When Mn2AuGe (space group P4/mmm) is calculated with HSE06, the density of states within about 0.2 eV of the Fermi level is 0.257 states/eV per atom, the spin polarisation near the Fermi level is 3.04 % and the largest spin moment on one atom is 4.433 μB.

When BaMn2SbAs (space group I4mm) is calculated with v2-sregTM (remark: not the ground state), the density of states within about 0.2 eV of the Fermi level is 0.578 states/eV per atom, the spin polarisation near the Fermi level is -21.29 % and the largest spin moment on one atom is 2.283 μB.

When Au2CdGeSe2Te2 (space group Fmm2) is calculated with EV93, the density of states within about 0.2 eV of the Fermi level is 0.057 states/eV per atom.

When HfZr2Ru3 (space group P4/mmm) (uniaxial [001] strain of -4.5%) is calculated with PBEsol, the density of states within about 0.2 eV of the Fermi level is 0.333 states/eV per atom, the energy relative to the unstrained cell is 35.32 meV/atom and the uniaxial stress, positive in tension is -15.56 GPa.

We ran SOGGA on TiIr2Al (space group Fm-3m) (on the lattice of TiCo2Al) and found that its density of states within about 0.2 eV of the Fermi level is 1.054 states/eV per atom and its mean Fermi velocity is 2.533 10⁵ m/s.

We ran PBEsol on NbCoGa2 (space group P4/mmm) (constrained to the VCoGa2 lattice) and found that its density of states within about 0.2 eV of the Fermi level is 0.499 states/eV per atom, its mean Fermi velocity is 4.075 10⁵ m/s, its spin polarisation near the Fermi level is 20.10 % and its largest spin moment on one atom is 0.226 μB.

When Ag3B (space group P6322) (constrained to the Pd3B lattice) is calculated with SCAN, the density of states within about 0.2 eV of the Fermi level is 0.169 states/eV per atom.

We ran r2SCAN on TiSTe (space group P-6m2) and found that its density of states within about 0.2 eV of the Fermi level is 0.627 states/eV per atom, its spin polarisation near the Fermi level is 29.49 % and its largest spin moment on one atom is 0.143 μB.